Computed values

At the PBEsol+D3(BJ) level, SrMgH4(010) surface (space group Cmc21, No. 36) (film thickness 6.6 Å) shows an E_vac − E_VBM of 5.22 eV.

According to r2SCAN meta-GGA, BaSrCa2Sb2O(100) surface (space group I4mm, No. 107) (film thickness 9.6 Å) has an E_vac − E_VBM of 2.57 eV.

According to DFT (PBEsol), NdY3S6(100) surface (space group P21/m, No. 11) (film thickness 10.3 Å) has an E_vac − E_VBM of 5.24 eV.

At the GAM level, the (100) surface of KAuCl2 (space group C2/m) (12.2 Å film) shows an E_vac − E_VBM of 6.36 eV.

According to r2SCAN meta-GGA, SrVZnF6(11-20) surface (space group P312, No. 149) (film thickness 5.4 Å) has an E_vac − E_VBM of 3.92 eV.

At the HISS level, In3Ga2AsSb4(100) surface (space group Imm2, No. 44) (film thickness 8.9 Å) shows an E_vac − E_VBM of 5.11 eV.

At the DFT (PBEsol) level, the (0001) surface of SrAg2S2 (space group P-3m1) (20.7 Å film) shows an E_vac − E_VBM of 4.63 eV.

According to r2SCAN meta-GGA, SrScCuTe3(010) surface (space group P21/m, No. 11) (film thickness 8.4 Å) has an E_vac − E_VBM of 4.96 eV.

According to HSE06 hybrid DFT, Sr4SbBr5(010) surface (space group C2/m, No. 12) (film thickness 9.2 Å) has an E_vac − E_VBM of 4.14 eV.

At the HLE16 level, O substituting for F (site 2 of 6) in a sheet of ZnBi2F12 (8.33% O) (remark: doubtful) shows an E_vac − E_VBM of 11.89 eV.

At the HSE12s level, KHI2(100) surface (space group I4/mcm, No. 140) (film thickness 11.8 Å) shows an E_vac − E_VBM of 6.66 eV.

According to r2SCAN meta-GGA, Ag2HgSiSe4(100) surface (space group I-42m, No. 121) (film thickness 5.8 Å) has an E_vac − E_VBM of 5.86 eV.

According to r2SCAN meta-GGA, the (11-20) surface of NaPdO6I (space group P312) (10.3 Å film) has an E_vac − E_VBM of 6.72 eV.

At the r²SCAN+D3(BJ) level, a sheet of WMoS3Se (space group C2/m, No. 12) (3L) (remark: doubtful) shows an E_vac − E_VBM of 5.10 eV.

At the PBEsol+U level, a sheet of vanadyl phosphate shows an E_vac − E_VBM of 7.64 eV.

At the DFT (PBEsol) level, SnGeSi4(100) surface (space group I-4m2, No. 119) (H-terminated 4.0 Å slab) shows an E_vac − E_VBM of 4.73 eV.